Calculated properties

Compound  Symmetry  Method  Minimum optical phonon frequency ω_min at the Γ point (imaginary modes negative) [cm-1]
hcp Cd  P63/mmc, No. 194  PET-OMAD-S (machine-learned potential)  31.80